First-principles data

the (110) AgScLa2 surface (#99) (15.1 Å film) was studied in DFT (r2SCAN), where its specific surface energy equals 0.79 J/m2.
the (11-20) Bi2AcLi3 surface (#164) (4.8 Å film) was studied in r²SCAN+SOC (remark: doubtful: it includes the strain energy of another functional's geometry), where its specific surface energy equals 0.58 J/m2.
Within SG4, the (001) surface of TaNiB (Cmcm) (6.1 Å film) is found to have a specific surface energy of 3.58 J/m2.
Within DFT (PBEsol), the (001) Ag6Au2Mn surface (#12) (18.1 Å film) is found to have a specific surface energy of 1.11 J/m2.
the (11-20) ScLaO3 surface (#187) (8.9 Å film) was studied in mBEEF (remark: doubtful: it includes the strain energy of another functional's geometry), where its specific surface energy equals 1.66 J/m2.
Within DFT (LDA), the (110) SnNiSb surface (#31) (8.7 Å film) (remark: doubtful: it includes the strain energy of another functional's geometry) is found to have a specific surface energy of 0.86 J/m2.
the (10-10) MoTiC2 surface (#166) (5.3 Å film) was studied in DFT (LDA) (remark: doubtful: it includes the strain energy of another functional's geometry), where its specific surface energy equals 3.61 J/m2.
the (010) IrY2Ge surface (#11) (8.2 Å film) was studied in optB88-vdW (remark: doubtful: it includes the strain energy of another functional's geometry), where its specific surface energy equals 1.41 J/m2.
Within DFT (PBEsol), the (11-20) Sn2PdPt3La2 surface (#156) (4.6 Å film) is found to have a specific surface energy of 1.08 J/m2.
Within WC, the (010) Al2GaAsSb2 surface (#8) (8.5 Å film) (remark: doubtful: it includes the strain energy of another functional's geometry) is found to have a specific surface energy of 0.63 J/m2.
The (10-10) surface of MgRh3In2 (P-3m1) (7.7 Å film) was studied in r²SCAN+SOC, where its specific surface energy equals 1.91 J/m2.
the (010) Ti5MgN6 surface (#12) (13.4 Å film) was studied in hybrid DFT (HSE06) (remark: doubtful: it includes the strain energy of another functional's geometry), where its specific surface energy equals 3.31 J/m2.